Simulation summary

compound & case & functional & remark & result \\
\hline
bare m-HfO2(-111) surface with HCl added (0.8 per nm²) & recoil ejection of Cl from the surface, 1.31 nm² slab at 0 K, outermost Cl launched along the outward normal, 3 bonds to substrate Hf & r²SCAN molecular dynamics & not checked against measurements & residual outward E_k of escaped Cl (est., E_recoil = 6.535 eV) 0.47 eV; residual outward E_k of escaped Cl (est., E_recoil = 8.003 eV) 1.91 eV \\
germanium (100) (clean p(2×2) asymmetric-dimer starting surface, HCl uptake 6.3 nm⁻²) & recoil ejection of Cl from the surface, topmost Cl, bonded to 1 surface Ge atom, initial velocity along the outward normal, 1.28 nm² supercell, T = 0 K & r²SCAN molecular dynamics & not checked against measurements & residual outward E_k of escaped Cl (est., E_recoil = 4.796 eV) 0.04 eV; residual outward E_k of escaped Cl (est., E_recoil = 5.599 eV) 1.16 eV \\